Computed values

| crystal | symmetry | method | result |
|---|---|---|---|
| PtTe | R-3m | r²SCAN | net magnetic moment 0.00 μB per atom |
| NaLiSn2Br3Cl3 | R3 | r²SCAN | electronic permittivity 3.79 |
| HgO5Si2 | P21/c | r2SCANh | formation energy -2.35 eV per atom |
| Bi2Ge4Se7 | P-3 | r2SCAN+D4 | formation energy -0.30 eV per atom |